DFT results

orthorhombic TlF3 in Pnma, (031) face, Tl-terminated, with 2 F beneath, from the bulk band edges | r2SCAN | electron affinity (EA) 7.4 eV
Cu2In2SeS3 in C2, (110) surface, ending in Cu over S, from the bulk band edges | HSE06 | electron affinity (EA) 4.6 eV
orthorhombic YScO3 in Pnma, (001) face, terminated by 2 O, with O beneath, from the bulk band edges | HSE06 | electron affinity (EA) 0.4 eV
Sr4RhO6 in R-3c, (10-11) surface, ending in Sr over 2 O, from the bulk band edges | r2SCAN | electron affinity (EA) 3.1 eV